DFT results

Zn8CdSe9 (No. 8), dopants close together by HSEsol (remark: doubtful: it includes the strain energy of another functional's geometry) → pair binding energy (negative = bound) 0.073 eV
Hf11WO3 (No. 2), intermediate pair by PET-MAD-S 1.6 (machine-learned potential) (remark: doubtful: the cell, or its vacuum, may be too small for this result) → pair binding energy (negative = bound) 0.012 eV